Calculated properties

transition-state theory on rev-vdW-DF2//r2SCAN+rVV10 (no better than guessing on published processes) gives the initial uptake of tricarbonyl(trimethylenemethane)ruthenium with no inhibitor on bare ruthenium(0001) versus amorphous SiO2, OH coverage 4.1 nm⁻² (at 10 Pa precursor) (remark: this method missed its lab check on sticking probabilities; first steps on ideal surfaces, not a film's selectivity; one patch of a glass that a learned potential made; the reference surface relaxed to a lower form; the slab has a lower form; this approach missed its lab check on selectivity; uptake on Ru(0001) may be too high) a log10[uptake rate on Ru(0001) / uptake rate on SiO2] at 150 °C of 8.7.